DFT results

Crystal; Space group; System; Method; Result
orthorhombic tridymite (SiO2); C2221; +2% biaxial strain in the (100) plane, other dimensions held; rigid-ion Morse (force field); "energy relative to the unstrained cell 3.946 meV/atom; mean in-plane stress, positive in tension 2.139 GPa"
Mg2ZnO3; Immm; +2.4% shear strain between [010] and [100]; PET-MAD-S 1.6 (machine-learned potential); "energy relative to the unstrained cell 2.248 meV/atom; shear stress 3.166 GPa"
BeNaAgSiSe4; I-4; -2.4% uniaxial strain along [110]; DFT-PBEsol; "energy relative to the unstrained cell 1.050 meV/atom; uniaxial stress, positive in tension -0.644 GPa"
BeCd2ZnS4; R3m; -2.4% uniaxial strain along [11-20]; PET-OMAD-S+D3(BJ) (machine-learned potential); "energy relative to the unstrained cell 2.412 meV/atom; uniaxial stress, positive in tension -1.621 GPa"
ordered Mg0.5Zn0.5S0.5Se0.5; R3m; -2.4% biaxial strain in the (10-10) plane; DFT (LDA); "energy relative to the unstrained cell 7.611 meV/atom; mean in-plane stress, positive in tension -2.281 GPa"
Ba3Hf2O7; I4/mmm; +0.75% biaxial strain in the (100) plane; PET-OMat-S (machine-learned potential); "energy relative to the unstrained cell 1.455 meV/atom; mean in-plane stress, positive in tension 1.877 GPa"
LaYMo2N6; Pm; +2.4% uniaxial strain along [001]; DFT (r2SCAN); "energy relative to the unstrained cell 3.037 meV/atom; uniaxial stress, positive in tension 2.506 GPa"
MgCdSSe; R3m; -0.75% biaxial strain in the (0001) plane; PBEsol+D3; "energy relative to the unstrained cell 0.924 meV/atom; mean in-plane stress, positive in tension -0.713 GPa"
ordered V5In0.5Ga0.5; C2/m; +2% biaxial strain in the (100) plane, other dimensions held; PET-OMAD-S (machine-learned potential); "energy relative to the unstrained cell 11.92 meV/atom; mean in-plane stress, positive in tension 6.718 GPa"
ordered In0.75Al0.25N; P-43m; +2% biaxial strain in the (001) plane, other dimensions held; PET-MAD-S 1.6 (machine-learned potential); "energy relative to the unstrained cell 11.29 meV/atom; mean in-plane stress, positive in tension 6.153 GPa"
ordered In0.5Al0.5P; P3m1; -2.25% uniaxial strain along [0001], other dimensions held; DFT-PBEsol; "energy relative to the unstrained cell 5.657 meV/atom; uniaxial stress, positive in tension -3.559 GPa"
ordered WS1.5Te0.5; P3m1; +1% uniaxial strain along [11-20]; r2SCAN+D3(BJ); "energy relative to the unstrained cell 1.282 meV/atom; uniaxial stress, positive in tension 2.077 GPa"
TaTe4; P4/mcc; +1.12% shear strain between [110] and [001]; PET-OMat-S (machine-learned potential); "energy relative to the unstrained cell 0.132 meV/atom; shear stress 0.113 GPa"
BiInO3; Pna21; +2.4% biaxial strain in the (001) plane; r2SCAN+D4; "energy relative to the unstrained cell 9.435 meV/atom; mean in-plane stress, positive in tension 4.529 GPa"
scheelite-type CaMoO4; -; -1% biaxial strain in the (001) plane; DFT (r2SCAN); "energy relative to the unstrained cell 1.494 meV/atom; mean in-plane stress, positive in tension -1.891 GPa"
monoclinic Ga2O3; -; +2% biaxial strain in the (001) plane; DFT (r2SCAN); "energy relative to the unstrained cell 9.329 meV/atom; mean in-plane stress, positive in tension 7.037 GPa"
AgBi3S6; P-1; -1.6% uniaxial strain along [010]; DFT (r2SCAN); "energy relative to the unstrained cell 1.316 meV/atom; uniaxial stress, positive in tension -1.075 GPa"
BiSbSTeSe; Cm; +1% biaxial strain in the (100) plane; PET-OMat-S+D3(BJ) (machine-learned potential); "energy relative to the unstrained cell 1.124 meV/atom; mean in-plane stress, positive in tension 0.620 GPa"
B4P3Sb; P3m1; +0.5% uniaxial strain along [1-100]; DFT-PBEsol; "energy relative to the unstrained cell 0.237 meV/atom; uniaxial stress, positive in tension 1.401 GPa"
Ag8SF6; R-3; +1.5% biaxial strain in the (10-10) plane, other dimensions held; DFT-PBEsol; "energy relative to the unstrained cell 3.146 meV/atom; mean in-plane stress, positive in tension 2.079 GPa"
rocksalt GaN; -; -3% biaxial strain in the (111) plane; MS2; "energy relative to the unstrained cell 36.21 meV/atom; mean in-plane stress, positive in tension -20.94 GPa"
A-type Y2O3; -; +2.25% uniaxial strain along [1-100], other dimensions held; DFT-PBEsol; "energy relative to the unstrained cell 5.011 meV/atom; uniaxial stress, positive in tension 5.513 GPa"
ordered GeSe0.5Te0.5; R3m; +3% biaxial strain in the (0001) plane; DFT (LDA); "energy relative to the unstrained cell 12.62 meV/atom; mean in-plane stress, positive in tension 2.603 GPa"
ordered Mg0.5Zn0.5Te; P-4m2; -1.5% biaxial strain in the (001) plane; DFT-PBEsol; "energy relative to the unstrained cell 2.183 meV/atom; mean in-plane stress, positive in tension -0.777 GPa"
ordered HfS1.5Se0.5; Pm; -1.5% biaxial strain in the (100) plane; r2SCAN+D3(BJ)-ATM; "energy relative to the unstrained cell 5.659 meV/atom; mean in-plane stress, positive in tension -2.651 GPa"
orthorhombic SnSe; Pnma; +1.6% uniaxial strain along [100], other dimensions held; DFT (LDA); "energy relative to the unstrained cell 1.327 meV/atom; uniaxial stress, positive in tension 0.993 GPa"
MgCd5S6; Cm; -3.6% biaxial strain in the (010) plane, other dimensions held; BEEF-vdW; "energy relative to the unstrained cell 28.07 meV/atom; mean in-plane stress, positive in tension -4.802 GPa"
cubic ZnS; -; +1% biaxial strain in the (111) plane, other dimensions held; Stillinger-Weber (force field); "energy relative to the unstrained cell 1.987 meV/atom; mean in-plane stress, positive in tension 1.547 GPa"
ordered MgAl0.5Ga1.5O4; R-3m; +1.5% shear strain between [11-20] and [1-100]; PET-MAD-S 1.6 (machine-learned potential); "energy relative to the unstrained cell 0.704 meV/atom; shear stress 1.475 GPa"
cubic CaF2; -; -2.25% uniaxial strain along [111]; DFT (LDA); "energy relative to the unstrained cell 2.213 meV/atom; uniaxial stress, positive in tension -2.433 GPa"
La2Rh3Ge; R-3m; -4.5% biaxial strain in the (0001) plane, other dimensions held; PET-OMat-S (machine-learned potential); "energy relative to the unstrained cell 67.21 meV/atom; mean in-plane stress, positive in tension -14.27 GPa"
K4ZnSb2; R-3m; +1% biaxial strain in the (10-10) plane; DFT-PBEsol; "energy relative to the unstrained cell 0.803 meV/atom; mean in-plane stress, positive in tension 0.305 GPa"